With r²SCAN, we obtain for a Ga atom (bonded to 4 O and 1 H; to 4 O without the defect; 1.79 Å from the defect) at interstitial H (charge -1; as H on metal; nearest metals Zn at 1.6 Å, Ga at 1.8 Å, Ga at 2.7 Å, Ga at 3.4 Å and Ga at 3.4 Å) in amorphous In-Ga-Zn-O (In:Ga:Zn = 1:4:1) (remark: such values missed their lab check; a learned potential made the glass; usually not the lowest form at this charge) a ⁷¹Ga quadrupole coupling constant (C_Q) of 9.7 MHz and an EFG tensor asymmetry of 0.60.

Calculations on a Ga atom (bonded to 4 O at 1.81 to 1.86 Å) in low-density amorphous structure of InGaZnO$_{4}$ at 5.24 grams per cubic centimetre (defect-free, quenched sample 5) with HSE06 on r2SCAN geometries (remark: such values missed their lab check; a learned potential made the glass) yield a ⁷¹Ga quadrupole coupling constant (C_Q) of -15.0 MHz.

With r²SCAN, we obtain for a Ga atom (bonded to 4 O at 1.79 to 1.87 Å) in amorphous Ga-Zn-O with Ga:Zn = 5:1 (defect-free, quenched sample 2) (remark: such values missed their lab check; a learned potential made the glass) a ⁷¹Ga quadrupole coupling constant (C_Q) of -18.0 MHz and an EFG tensor asymmetry of 0.85.

With r²SCAN, we obtain for a Ga atom (bonded to 4 O; 3.94 Å from the defect) at interstitial H (charge -1; as a hydroxyl; nearest metals Zn at 2.5 Å, In at 2.6 Å, In at 2.6 Å, Zn at 2.9 Å and Ga at 3.0 Å) in amorphous In-Ga-Zn oxide (In:Ga:Zn = 2:2:1) (remark: such values missed their lab check; a learned potential made the glass; metals trap two of the electrons, and in HSE06 such forms are almost never as stable as charge +1; includes a lasting rearrangement of the glass) a ⁷¹Ga quadrupole coupling constant (C_Q) of -17.8 MHz and an EFG tensor asymmetry of 0.41.

With r²SCAN, we obtain for a Ga atom (with a share of the trapped electrons; neighbours O at 1.89, 1.95 and 1.96 Å; nearest metal Ga at 2.42 Å; 3.6 Å from the defect) at interstitial H (charge -1; as a hydroxyl; nearest metals Ga at 2.6 Å, Ga at 2.6 Å, Ga at 2.8 Å, Ga at 2.9 Å and Ga at 3.1 Å) in amorphous Ga2O3 (remark: such values missed their lab check; a learned potential made the glass; metals trap two of the electrons, and in HSE06 such forms are almost never as stable as charge +1; includes a lasting rearrangement of the glass) a ⁷¹Ga quadrupole coupling constant (C_Q) of -26.3 MHz and an EFG tensor asymmetry of 0.38.

With HSE06 on r2SCAN geometries, we obtain for a Ga atom (bonded to 4 O; 3.66 Å from the defect) at an O vacancy holding one H (charge -1; as H on metal; the missing O was bonded to 2 Ga and 2 Zn; nearest metals Ga at 1.8 Å, Ga at 2.2 Å, Zn at 2.4 Å, Zn at 2.6 Å and Zn at 2.9 Å) in amorphous In-Ga-Zn-O (In:Ga:Zn = 1:3:6) (remark: such values missed their lab check; a learned potential made the glass; metals trap two of the electrons, and in HSE06 such forms are almost never as stable as charge +1) a ⁷¹Ga quadrupole coupling constant (C_Q) of 13.9 MHz.

Calculations on a Ga atom (bonded to 5 O; 3.55 Å from the defect) at interstitial H (charge -1; as a hydroxyl; nearest metals Ga at 2.4 Å, Ga at 2.7 Å, In at 2.7 Å, Ga at 2.9 Å and Ga at 3.6 Å) in amorphous In-Ga-O with In:Ga = 1:5 with r²SCAN (remark: such values missed their lab check; a learned potential made the glass; metals trap two of the electrons, and in HSE06 such forms are almost never as stable as charge +1; includes a lasting rearrangement of the glass) yield a ⁷¹Ga quadrupole coupling constant (C_Q) of -10.5 MHz and an EFG tensor asymmetry of 0.73.

With r²SCAN, we obtain for a Ga atom (bonded to 4 O; 3.71 Å from the defect) at an O vacancy (charge 0; the missing O was bonded to 3 In and 1 Ga; nearest metals Ga at 1.4 Å, In at 1.8 Å, In at 2.3 Å, In at 2.9 Å and Ga at 3.7 Å) in amorphous In-Ga-Zn-O (In:Ga:Zn = 3:2:1) (remark: such values missed their lab check; a learned potential made the glass; the structure isn't a minimum in HSE06) a ⁷¹Ga quadrupole coupling constant (C_Q) of -21.3 MHz and an EFG tensor asymmetry of 0.52.

With LAK on r2SCAN geometries, we obtain for a Ga atom (with a share of the trapped electrons; neighbours O at 1.86, 1.87 and 1.91 Å; nearest metal Zn at 2.70 Å; 1.61 Å from the defect) at an O vacancy (charge 0; the missing O was bonded to 2 Ga and 1 Zn; nearest metals Zn at 1.6 Å, Ga at 1.6 Å, Ga at 1.6 Å, Ga at 3.1 Å and Ga at 3.3 Å) in amorphous In-Ga-Zn-O (In:Ga:Zn = 1:2:1) (remark: such values missed their lab check; a learned potential made the glass) a ⁷¹Ga quadrupole coupling constant (C_Q) of 9.2 MHz and an EFG tensor asymmetry of 0.48.

With HSE06 on r2SCAN geometries, we obtain for a Ga atom (bonded to 4 O at 1.83 to 1.90 Å) (the 3rd highest in coupling of 3 such) in amorphous Ga-Zn oxide (Ga:Zn = 2:1) (defect-free, quenched sample 1) (remark: such values missed their lab check; a learned potential made the glass) a ⁷¹Ga quadrupole coupling constant (C_Q) of -20.8 MHz.

Calculations on a Ga atom (neighbours O at 1.90, 1.92, 1.94 and 1.97 Å; H at 1.68 Å; nearest metal Ga at 3.11 Å; 1.68 Å from the defect) at an O vacancy holding two H (charge 0; as two H on metals; the missing O was bonded to 1 In and 2 Ga; nearest metals Ga at 1.8 Å, In at 2.1 Å, Ga at 2.9 Å, Ga at 3.0 Å and Ga at 3.3 Å) in amorphous In-Ga-O with In:Ga = 1:1 with r²SCAN (remark: such values missed their lab check; a learned potential made the glass; includes a lasting rearrangement of the glass) yield a ⁷¹Ga quadrupole coupling constant (C_Q) of 23.4 MHz and an EFG tensor asymmetry of 0.58.

With LAK on r2SCAN geometries, we obtain for a Ga atom (bonded to 4 O; to 5 O without the defect; 2.03 Å from the defect) at an O vacancy (charge +2; the missing O was bonded to 1 In, 1 Ga and 1 Zn; nearest metals Zn at 1.7 Å, Ga at 2.0 Å, In at 2.3 Å, Ga at 2.6 Å and Ga at 2.8 Å) in amorphous In-Ga-Zn-O (In:Ga:Zn = 1:3:2) (remark: such values missed their lab check; a learned potential made the glass) a ⁷¹Ga quadrupole coupling constant (C_Q) of 20.8 MHz.